DFT results

| Crystal | Symmetry | System | Theory | Remark | Result |
|---|---|---|---|---|---|
| Al (aluminium) | #225 | shear plane (001), shear direction [110], remaining stresses zero | r²SCAN | past the first instability in r2SCAN | lowest phonon frequency (over a small supercell's wavevectors without the translations, negative if imaginary, at 21% shear strain) -1.17 THz |
| ZrN | Fm-3m | in tension along [100], other stresses relaxed | r²SCAN | past the first instability in r2SCAN | lowest phonon frequency (over a small supercell's wavevectors without the translations, negative if imaginary, at 10% tensile strain) -1.82 THz |
| LiNbO3 (lithium metaniobate) | #161 | LiNbO3 prototype, uniaxial deformation normal to the (11-20) plane, zero transverse strain | r²SCAN | - | lowest phonon frequency (over a small supercell's wavevectors without the translations, negative if imaginary, at 7.5% tensile strain) 2.94 THz |
| Si | Fd-3m | in biaxial tension in (111), equal strains in the plane, free along its normal | r²SCAN | - | lowest phonon frequency (over a small supercell's wavevectors without the translations, negative if imaginary, at 16% biaxial strain) 4.07 THz |
| NiAl (nickel monoaluminide) | #221 | [110] tensile deformation with full transverse and shear relaxation | r²SCAN | past the first instability in r2SCAN | lowest phonon frequency (over a small supercell's wavevectors without the translations, negative if imaginary, at 10% tensile strain) -1.63 THz; lowest phonon frequency (over a small supercell's wavevectors without the translations, negative if imaginary, at 12.5% tensile strain) -2.38 THz; lowest phonon frequency (over a small supercell's wavevectors without the translations, negative if imaginary, at 20% tensile strain) -3.59 THz |
| C (carbon) | #227 | uniaxial tension along [100] superimposed on a constant hydrostatic tensile stress of 2 GPa, other stress components relaxed, stress and strain relative to the hydrostatic state | r²SCAN | - | lowest phonon frequency (over a small supercell's wavevectors without the translations, negative if imaginary, at 30% tensile strain) 8.47 THz |
| W (wolfram) | #229 | under equibiaxial tensile strain in the (111) plane, relaxed along the normal | r²SCAN | past the first instability in r2SCAN | lowest phonon frequency (over a small supercell's wavevectors without the translations, negative if imaginary, at 12% biaxial strain) -0.58 THz; lowest phonon frequency (over a small supercell's wavevectors without the translations, negative if imaginary, at 14% biaxial strain) -2.14 THz; lowest phonon frequency (over a small supercell's wavevectors without the translations, negative if imaginary, at 16% biaxial strain) -2.75 THz |
| Ta (elemental tantalum) | #229 | shear plane (001), shear direction [100], remaining stresses zero | r²SCAN | - | lowest phonon frequency (over a small supercell's wavevectors without the translations, negative if imaginary, at 21% shear strain) 0.64 THz |